Calculated properties

| compound | space group | system | theory | result | experiment |
|---|---|---|---|---|---|
| low quartz (SiO2) | - | - | HSE06 | calculated band gap 7.73 eV | band gap = 9.0 eV (quartz, approximate) |
| orthorhombic zirconium tin oxide ZrSnO4 | Cmmm | - | G0W0+BSE | refractive index at 589 nm with excitons 2.086 | - |
| tetragonal SnGeSi4 | I-4m2 | - | PBEsol | elastic Debye temperature 428.9 K | - |
| monoclinic mercury indium lead chloride HgIn2PbCl4 | C2/m | - | HSE06 | calculated smallest direct gap 2.768 eV; hole mass (harmonic mean over directions) 0.741 m_e | - |
| orthorhombic niobium vanadium germanide NbV4Ge | Cmmm | - | HSE06 | longitudinal speed of sound in a polycrystal 6.158 km/s; transverse speed of sound in a polycrystal 2.791 km/s; elastic Debye temperature 388.0 K | - |
| monoclinic hafnium zirconium sulfide HfZrS4 | P2/m | -0.8% biaxial strain in the (001) plane | r2SCAN+D3(BJ) | lattice constant a 5.804 Å; lattice constant b 3.616 Å; lattice constant c 6.325 Å; density 4.978 g/cm³; mean distance to the nearest neighbour 2.537 Å; shortest distance from S to its first shell of neighbours 2.532 Å | - |
| orthorhombic SiC | Imm2 | at 4 GPa | r²SCAN | longest distance from Si to its first shell of neighbours 1.941 Å; change in volume -1.974 % | - |
| CaPd2P2 | P4/mmm | - | HSE06 | calculated band gap 0.00 eV | CaPd2P2 (ThCr2Si2 type, I4/mmm): band gap = 0 eV (a metal, no gap) |